Calculations on monoclinic RbAgAlF6 (C2) with PET-MAD-S 1.6 (machine-learned potential) (remark: without LO-TO splitting) yield a highest Γ-point phonon frequency of 610 cm⁻¹.
With DFT-PBEsol, we obtain for orthorhombic Li3Ti3Ir3SnSi2 (Imm2) a polycrystalline transverse sound velocity of 3.145 km s⁻¹ and an elastic Debye temperature θ_D of 435.3 K.
With MACE-MPA-0+D3(BJ) (machine-learned potential), we obtain for tetragonal ZrTiPt2Si2 (P-4m2) a K_0 of 194 GPa.
Calculations on monoclinic Ti2Fe3S4 (Cm) with SOGGA yield a density of states N(E) averaged over approximately E_F ± 0.4 eV of 0.714 states/eV per atom, a spin polarization near the Fermi level of -27.30 %, a maximum spin magnetic moment on a single atom of 2.049 μB and a mixing enthalpy with respect to I4/m Ti5S4 and I4/m Fe5S4 of 35.14 meV atom⁻¹.
Calculations on trigonal SrLaCu2P2 (P-3m1) with DFT-HSE06 yield a density of states N(E) averaged over approximately E_F ± 0.2 eV of 0.308 states/eV per atom.
Calculations on Pd2AuInSn (P3m1) with DFT-HSE06 yield a density of states N(E) averaged over approximately E_F ± 0.2 eV of 0.321 states/eV per atom.
With MS2, we obtain for trigonal InGa2AsSb2 (P3m1) (-3.6% biaxial strain in the (0001) plane, other dimensions held) a calculated band-gap energy of 0.00 eV.
Calculations on trigonal ZrRuI6 (P31m) with DFT-HSE06 yield a calculated direct gap E_g,dir of 2.443 eV.